compound & system & functional & remark & result \\
\hline
NH$_2$(a) → NH(a) + H(a) on the Ir(111) facet & - & RPBE//rev-vdW-DF2 & not checked against measurements & reaction energy with each species adsorbed separately -0.15 eV \\
*NH$_2$CH$_2$CH$_2$NH$_2$ → *NH$_2$CH$_2$CH$_2$NH + *H on the Al/Ni-terminated NiAl(110) facet & - & optB88-vdW//rev-vdW-DF2 & not checked against measurements & reaction energy with each species adsorbed separately -0.03 eV \\
step in which adsorbed CH$_3$ and adsorbed O react to give adsorbed CH$_2$ and adsorbed OH on W(110) & - & optB88-vdW//rev-vdW-DF2 & not checked against measurements & reaction energy with each species adsorbed separately 0.88 eV \\
the reaction Ru(cyclo[CCHCHCHCHCH])(tmm)* → Ru(tmm)* + cyclo[CCHCHCHCHCH]* on Ru(0001) & tmm: trimethylenemethane & rev-vdW-DF2 & this method puts whole depositions too far uphill & reaction energy with each species adsorbed separately 0.62 eV \\
methylated amorphous SiO2 (a model of SiOCH), with 2.8 Si-CH3 and 1.4 OH per nm² & reaction ethanedithiol → C2H5S2* + H* (by S-H scission, opening one of the surface's Si-O bonds; ethanedithiol = 1,2-ethanedithiol), 1.45 nm² cell & ωB97M-V//r2SCAN+rVV10 & not checked against measurements; one patch of a glass that a learned potential made; the slab may have a lower form & reaction energy from the separated reactants to the adsorbed products -0.39 eV \\
Si(100)-(2×1), with one H on each dimer atom & reaction RuCpEt(CO)2 → Ru(C5H5)(CO)2* + Et* (opening one of the surface's Si-Si bonds; RuCpEt(CO)2 = dicarbonyl(cyclopentadienyl)(ethyl)ruthenium), 1.18 nm² cell & r2SCAN+rVV10 & not checked against measurements & reaction energy from the separated reactants to the adsorbed products -1.31 eV \\
reaction of adsorbed cyclo[CCHCHCH(O)CHCH] with adsorbed O to adsorbed cyclo[CCCHCH(O)CHCH] and OH on Mo(110) & - & r2SCAN+rVV10//rev-vdW-DF2 & not checked against measurements & reaction energy with each species adsorbed separately 0.50 eV \\
CH$_3$N(a) → CH$_2$N(a) + H(a) on the Rh(111) facet & - & optB88-vdW//rev-vdW-DF2 & not checked against measurements & reaction energy with each species adsorbed separately 0.25 eV \\
*Al(CH$_3$)F$_2$ → *AlF$_2$ + *CH$_3$ on the Al-terminated (100) facet of RuAl & - & r2SCAN+rVV10//rev-vdW-DF2 & this method puts whole depositions too far uphill & reaction energy with each species adsorbed separately 1.25 eV \\
amorphous Si3N4 with 4.3 NH2 and 4.3 NH per nm² & reaction [C5H7O2]* + Ru(tmm)(CO)3 → [C5H7O2]Ru(tmm)(CO)2* + CO (Ru(tmm)(CO)3 = tricarbonyl(trimethylenemethane)ruthenium) at a full inhibitor layer of acetylacetone (enol) (bound by Hacac + NH2* → C5H7O2* + NH3; 3.4 per nm²), less one molecule per cell,, 1.16 nm² cell & optB88-vdW//r2SCAN+rVV10 & not checked against measurements; its edge-sharing tetrahedra may be unusually reactive; one patch of a glass that a learned potential made; the slab has a lower form & reaction energy from the separated reactants to the adsorbed products 0.33 eV; energy of the separated products relative to the separated reactants 0.58 eV \\
a-HfO$_2$ (6.7 OH/nm²) & reaction MoO2Cl2 → MoO2Cl* + Cl* at a full inhibitor layer of acetylacetone (enol) (bound by Hacac + OH* → C5H7O2* + H2O; 3.3 per nm²), 1.19 nm² cell & HSE06-D3(BJ)//r2SCAN+rVV10 & not checked against measurements; a surface atom is drawn up, over an unknown barrier; one patch of a glass that a learned potential made & reaction energy from the separated reactants to the adsorbed products -0.53 eV \\
CH$_2$CHCHNC* → CH$_2$CHCH* + CN* on Ni-terminated δ-Ni$_2$Si(100) (b < a < c) & - & optB88-vdW//rev-vdW-DF2 & not checked against measurements & reaction energy with each species adsorbed separately -0.03 eV \\